DFT results

Compound & Symmetry & Method & Result \\
\hline
K$_{2}$RuBr$_{2}$F$_{4}$ & #12 & r2SCAN & local magnetic moment on Ru 1.18 Bohr magnetons; local magnetic moment on F 0.07 Bohr magnetons \\
Sr$_{4}$RhTaO$_{8}$ & #65 & r2SCAN & m$_{e}$* 0.47 m0 \\
Ca$_{2}$RuP$_{4}$ & #61 & r²SCAN shifted to the HSE06 gap & calculated absorption edge offset above E$_{g}$ 0.21 eV; photon energy hν at the 10 per micron onset of direct absorption 1.59 eV; direct-transition absorption coefficient α(589 nm) 29 per μm; photovoltaic efficiency limit of a 0.5 μm film from direct optical transitions 27.1 % \\
EuMg$_{2}$Bi$_{2}$ & #164 & r²SCAN+rVV10 & elastic stiffness C11 77.8 GPa; elastic stiffness C12 24.7 GPa; elastic stiffness C13 21.5 GPa; elastic stiffness C33 66.4 GPa; elastic stiffness C44 30.5 GPa; elastic stiffness C14 6.8 GPa \\